DFT results

adsorbate-free Rh(111) surface, ordered monolayer of the phosphonic acid C6H7O3P (R-PO(OH)2 → RPO3H* + ½ H2, R = phenyl), 4.02 molecules per nm², 2 per cell by BEEF-vdW on rev-vdW-DF2 geometries (remark: not checked against measurements) → energy of reaction per attached molecule starting from the unfunctionalised substrate and the gas (negative if downhill) -1.33 eV, work function of the unfunctionalized surface 5.36 eV
bare (10-10)-oriented GaN surface, ordered monolayer of the carboxylic acid C5H10O2 (R-COOH → RCOO* + H*, R = butyl, H* on a surface anion), 4.06 molecules per nm², 2 per cell by optB88-vdW on rev-vdW-DF2 geometries (remark: not checked against measurements) → energy of reaction per attached molecule starting from the unfunctionalised substrate and the gas (negative if downhill) -3.63 eV